Mg3HfZr2Ir3In3 (space group Imm2) was studied in rSCAN (remark: doubtful: it includes the strain energy of another functional's geometry), where its excess enthalpy over a mechanical mixture of F-43m MgZrIrIn and F-43m MgHfIrIn equals -0.439 meV per atom.